Calculated properties

C (Fd-3m), point defect Sc_C, charge 0, spin 1/2, about Cs symmetry, nucleus: C with 3 C at 1.46 to 1.51 Å and 1 Sc at 1.86 Å, with the most spin, mean of 2 alike by hybrid DFT (HSE06) → ¹³C hyperfine A-tensor eigenvalue closest to zero 6.25 MHz, principal ¹³C hyperfine coupling constant of intermediate magnitude 6.50 MHz, largest-magnitude principal value of the ¹³C hyperfine tensor 127 MHz, core spin-polarisation contribution to the ¹³C Fermi contact term -48.2 MHz